Computed values

## amorphous SiO2 with 4.1 OH per nm², band of the O-H stretch of hydrogen-bonded OH bonded to Si (the lower in wavenumber of 2 such; one mode per cell) at the reacting site before the step O-H* + SiMe3(NC4H8) → O-SiMe2(NC4H8)* + CH4, 1.5 nm² cell
r²SCAN+rVV10 results
remark: such values missed their lab check in r2SCAN+rVV10; one small patch, and a learned potential made the glass; rough for a hydrogen-bonded group
ν_anh (Morse estimate): 3277 cm^-1